First-principles data

## one H2O molecule on free-standing monolayer h-BN with a triangular 16-atom hole (ten B and six N) whose 12 rim atoms are replaced by O, after relaxation the defect differs on its two sides, one called upper
rev-vdW-DF2 on r2SCAN+rVV10 geometries results
remark: r2SCAN+rVV10 missed its lab check on the few such cases measured; partly strain, at r2SCAN+rVV10's lattice constant; only a gas that has settled in a well meets a barrier
permeation transition-state energy relative to the gas phase: -0.268 eV